First-principles data

[RPA@r2SCAN] AgCuAl (space group P-6m2): formation energy from the elements = -0.04 eV atom⁻¹
[r2SCAN+D3(BJ)-ATM] AgScSe2 (space group P-421m): formation energy from the elements = -1.27 eV atom⁻¹
[PBEsol] Rh2CuSi (space group Fm-3m): formation energy from the elements = -0.58 eV atom⁻¹
[LDA] SnPbIn2Rb2 (space group P4mm): formation energy from the elements = -0.30 eV atom⁻¹
[r2SCAN+D4] CsAuZnTeSe (space group C2/m): formation energy from the elements = -0.77 eV atom⁻¹
[r2SCAN] LaSrSb2As2 (space group Amm2): formation energy from the elements = -1.01 eV atom⁻¹
[PBEsol] Ni2PtCoN (space group P4/mmm) (remark: not the ground state): formation energy from the elements = -0.03 eV atom⁻¹
[LDA] PbK2I4 (space group C2/m) (remark: doubtful: it includes the strain energy of another functional's geometry): formation energy from the elements = -1.37 eV atom⁻¹
[HSE06] NbRh2Al3 (space group P4/mmm): formation energy from the elements = -1.03 eV atom⁻¹
[HSE06] In3Ti (space group I4/mmm): formation energy from the elements = -0.08 eV atom⁻¹
[HSE06] LaSb2O4I (space group P4/mmm): formation energy from the elements = -1.87 eV atom⁻¹
[MACE-MPA-0 (machine-learned potential)] BiInO3 (space group R-3): formation energy from the elements = -1.51 eV atom⁻¹